1. V2Fe2Co3 (R3m), on the lattice of Mn2Fe2Co3: r2SCAN meta-GGA net spin moment 1.60 μ_B/atom
2. SbPOCl8 (Pnma), at 0.5 GPa: r²SCAN+D3(BJ) theoretical VBM–CBM gap 2.35 eV
3. Mn3Pd11 (C2/m, No. 12): GGA-PBEsol net spin moment 1.01 μ_B/atom
4. AlB2 (P6/mmm, No. 191), uniaxial [1-100] strain of -2%: HSE06 hybrid DFT density of states N(E) averaged over approximately EF ± 0.2 eV 0.107 states/eV per atom, total energy per atom referenced to zero strain 5.954 meV atom⁻¹, uniaxial stress (tension positive) -11.41 GPa
5. Hf2Co6C (Fm-3m, No. 225), NSP calculation: r2SCAN meta-GGA (remark: doubtful: it includes the strain energy of another functional's geometry) energy relative to the ferromagnetically initialized state 45.48 meV per Co atom
6. C8H18N2O4 (C2/m, No. 12): HISS theoretical VBM–CBM gap 7.69 eV
7. SrZrN2 (I-42d, No. 122): RPA@r²SCAN formation energy from the elements -1.34 eV atom⁻¹
8. SrSb4O6Br2 (I4/mmm, No. 139): rVV10 bulk modulus K 48 GPa